Q: What does optB88-vdW on rev-vdW-DF2 geometries give for an ordered monolayer of the alcohol C8H18O (R-OH → RO* + ½ H2, R = octyl) on bare (0001)-oriented cobalt surface (4.76 molecules per nm², 1 per cell) (remark: not checked against measurements; uncertain by about 0.2 μB)?
A: The adsorption-induced change in the spin magnetic moment of the ferromagnetic slab is -0.1 μB per molecule.